## TiSnPtS₆ (space group R3), at 4 GPa
r2SCAN+D3(BJ)+SOC results
theoretical band gap: 0.3 eV

## ZnSb₂Te (space group R3m)
r2SCAN0 results
theoretical minimum direct energy gap: 0.973 eV

## Nb3Al5 (space group Pmmm)
rev-vdW-DF2 results
DOS near EF (about ±0.2 eV): 0.546 states/eV per atom

## ZrTaMo₂ (space group Fm3̄m)
HSE06 results
DOS near EF (about ±0.2 eV): 1.024 states/eV per atom
average band velocity magnitude at EF: 5.819 10⁵ m/s